DFT results

According to PBEsol, Ti$_{4}$CrAlN$_{2}$ (P$\bar{6}$m2, no. 187) has a theoretical band gap of 0.0 eV.
At the HSE06 level, NbRu$_{4}$CuAl$_{4}$ (Amm2, no. 38) shows a theoretical band gap of 0.0 eV.
At the HSE12s level, the VCr$_{8}$ (110) surface (I4/mmm, no. 139) (slab thickness = 12.0 Å) shows a theoretical band gap of 0.0 eV.
At the HSE06 level, the Sc$_{4}$Ru$_{3}$Si (110) surface (P4/mmm, no. 123) (slab thickness = 4.6 Å) shows a theoretical band gap of 0.0 eV.